DFT results

With r2SCAN+rVV10, we obtain for ordered ZrI2.5Cl0.5 (Amm2, #38) a shortest Zr–Cl distance of 2.55 Å and a shortest Zr–I distance of 2.88 Å.

With r2SCAN+U, we obtain for Ba2Cu2VF12 (P-1) a V_zz at the Ba nucleus of -4.86 ×10²¹ V/m², an asymmetry parameter of the electric field gradient at Ba of 0.52, a Ba quadrupolar coupling constant C_Q (absolute value) of 27.7 MHz, a highest zero-field quadrupole resonance frequency of the Ba nuclei of 14.5 MHz, a V_zz at the Cu nucleus of 20.4 ×10²¹ V/m² and an asymmetry parameter of the electric field gradient at Cu of 0.90.

With r²SCAN, we obtain for SnNbY (P4/nmm, #129) a logarithmic volume derivative of the magnetic moment of -0.73 and a bulk modulus (K) of 94.6 GPa.

With r²SCAN, we obtain for PdNiBaGe2 (I-4m2, #119) an unscreened Drude plasma frequency ħω_p of 4.63 eV, a minimum unscreened plasma energy over polarizations of 3.41 eV, a lowest volume plasmon energy E_p of 11.91 eV, a plasmonic quality factor −ε_1/ε_2 at 633 nm of 0.49, an α_s (opaque sample) of 45 % and a daylight transmittance of a 10 nm film of 43 %.

Calculations on Ba3Fe2O6 (I4/mmm) with r2SCAN+U yield a net spin moment of 0.00 μ_B/atom.

Calculations on NiCo3La2Si4 (P-4m2, #115) with r²SCAN yield a Ni quadrupolar coupling constant C_Q (absolute value) of 7.75 MHz and a highest zero-field quadrupole resonance frequency of the Ni nuclei of 3.90 MHz.

With r²SCAN, we obtain for FeYBN (P4/nmm, #129) a logarithmic volume derivative of the magnetic moment of 1.37 and a bulk modulus (K) of 178 GPa.

Calculations on Sr2RhF7 (P21/c) with r²SCAN yield an electron effective mass m_n* (density of states) of 7.8 m_0, a conduction-band effective DOS at room temperature of 5.4e+20 cm^-3, an energy separation between the two lowest conduction bands of 0.00 eV, a hole DOS mass m_dh of 30 m_0, a hole effective density of states (Nv) at room temperature of 4.1e+21 cm^-3 and a ΔE(VB1–VB2) of 0.00 eV.

Calculations on CaGeP2 (I-42d, #122) with r²SCAN yield a ΔE(VB1–VB2) of 1.17 eV.

Calculations on BaMnC2O6 (R-3, #148) with r2SCAN+U yield a ⟨μ_spin(Mn)⟩ including induced moments of 5 μ_B.

With r²SCAN, we obtain for RhCuCa3O6 (C2/c, #15) a conduction-band effective mass of 8.40 m_0.

Calculations on Gd4N2Se3 (C2/m) with r²SCAN yield a shortest Gd–N distance of 2.16 Å and a shortest Gd–Se distance of 2.86 Å.

Calculations on TcNbSi (P-62m, #189) with r²SCAN yield an average QTAIM charge of Nb of 1.16 e, an average QTAIM charge of Tc of -0.57 e and an average QTAIM charge of Si of -0.59 e.

With r2SCAN+rVV10, we obtain for CuGdSrTe3 (Cmcm, #63) a formation energy from the elements of -1.40 eV per atom.

Calculations on HfScSb2 (R-3m, #166) with r²SCAN yield a mean imaginary part of the interband dielectric function from 800 to 2500 nm of 12.

With r²SCAN, we obtain for Ga8Ir2Rh (C2/m, #12) an intraband plasma frequency of 3.47 eV, a root-mean-square Fermi velocity of 5.75 ×10⁵ m/s, a resistivity–mean free path product (ρλ) of 24.8 ×10⁻¹⁶ Ω m², a smallest principal plasma frequency of 3.02 eV, a plasma frequency along the direction where it is highest of 3.81 eV and a ρλ product along the best axis of 20.2 ×10⁻¹⁶ Ω m².